CrCaP₂O₇ (No. 9) by PBEsol+U, of the electrons alone, at long wavelengths => refractive index n 1.758, n_max − n_min 0.032
dititanium trioxide (Ti₂O₃) (No. 61) by HSE06, on the structure from r2SCAN+U, of the electrons alone, at long wavelengths => refractive index n 2.404, n_max − n_min 0.053
Bi2Ti2O7 (Cc) by r2SCANh, of the electrons alone, at long wavelengths => refractive index n 2.460, n_max − n_min 0.050
manganese(II) tantalate (MnTa₂O₆) (No. 136) by HSE06, on the structure from r2SCAN+U, of the electrons alone, at long wavelengths => refractive index n 2.193, n_max − n_min 0.043; vs lab value: MnTa2O6 (manganotantalite, Pbcn): size of the birefringence = 0.15 (single crystal, at 589 nm)
zinc metasilicate (ZnSiO₃) (No. 62) by PBE0, of the electrons alone, at long wavelengths => refractive index n 1.910, n_max − n_min 0.007; vs lab value: ZnSiO3 (amorphous): refractive index = 1.65 (at 589 nm)
Sr4CrV3O12 (Cmmm) by HSE06, on the structure from r2SCAN+U, of the electrons alone, at long wavelengths => refractive index n 2.483, n_max − n_min 0.053
W₂Gd₃P₃N₁₂ (No. 230) by PBEsol+U, on the structure from r2SCAN, of the electrons alone, at long wavelengths => refractive index n 3.261, n_max − n_min 0.000
Na₆Ho₈O₁₈ (No. 14) by r2SCAN0, of the electrons alone, at long wavelengths => refractive index n 1.754, n_max − n_min 0.065
cobalt(II) niobate (CoNb₂O₆) (No. 136) by HSE06, on the structure from r2SCAN+U, of the electrons alone, at long wavelengths => refractive index n 2.345, n_max − n_min 0.087
GeWO₄ (No. 33) by r2SCANh, of the electrons alone, at long wavelengths => refractive index n 2.381, n_max − n_min 0.195
WNb₇Li₇O₂₄ (No. 146) by r2SCANh, of the electrons alone, at long wavelengths => refractive index n 1.985, n_max − n_min 0.380
TiZrMnK₆O₄F₈ (No. 12) by PBEsol+U, of the electrons alone, at long wavelengths => refractive index n 1.733, n_max − n_min 0.276